formula; symmetry; functional; absorption cross section per particle volume (C_abs/V) for a small sphere immersed in water, 400 to 700 nm [μm²/μm³]; absorption cross section per particle volume (C_abs/V) for a small sphere immersed in water, 700 to 1350 nm [μm²/μm³]
MoIr2Ge3; Pmc21; r²SCAN; 12; 5.8
La5BiTe4; I4/mmm; r²SCAN+rVV10; 15; 21
hexagonal Sc4GeN3; P6_3/mmc; r²SCAN; 23; 8.3
cubic La4Pd12As; Im-3m; r²SCAN; 12; 5.6